## ordered Mg0.5Cd0.5SiP2 [I-4]
hybrid DFT (HSE06) results
calculated energy gap: 2.11 eV

## SrCaZnAs2 [Cmc21], +1.6% biaxial strain in the (100) plane, other dimensions held
hybrid DFT (HSE06) results
calculated energy gap: 1.33 eV

## ScZr2N3 [Immm]
hybrid DFT (HSE06) results
calculated energy gap: 0.00 eV

## CaRu2P2 [Fmmm]
LDA (VWN) results
calculated energy gap: 0.00 eV